{"compound": "tBuNH2 adsorbed on bare Ir(111)", "system": "adsorbed as the whole molecule, 0.98 per square nanometre", "method": "r2SCAN+rVV10", "shortest bond from adsorbate N to surface Ir [Å]": 2.17, "largest change in C-N bond length on adsorption [Å]": 0.035, "largest change in C-C bond length on adsorption [Å]": -0.015}